DFT results

* amorphous HfO2 with 6.7 OH per nm², surface Hf atom (bonded to 6 O, and to O of the adsorbate; 3.2 Å below the adsorbate-free surface's top heavy atom) beside intact adsorbed acetylacetone (enol), coverage 0.84 per nm²: r2SCAN on r2SCAN+rVV10 geometries (remark: one small patch, and a learned potential made the glass) Bader charge of Hf (ground state) 2.64 e, Bader charge of Hf (with the core hole, counting its charge) 2.79 e